{"compound": "K2CoTe2", "space_group": "Ibam", "method": "r²SCAN", "calculated electronic band gap [eV]": 1.4}
{"compound": "LaAg3(PO4)3", "space_group": "Fm-3c", "method": "r²SCAN", "maximum local magnetic moment [μB]": 0.41, "saturation magnetization [T]": 0.00, "energy of the lowest non-ferromagnetic order relative to the ferromagnetic state [meV per magnetic atom]": -66}
{"compound": "Ca3Mn2P2F4", "space_group": "I4/mmm", "method": "r²SCAN", "cell volume per atom [Å³ per atom]": 16}
{"compound": "spinel LiCo2O4", "method": "r2SCAN+rVV10", "E_f [eV atom⁻¹]": -1.6}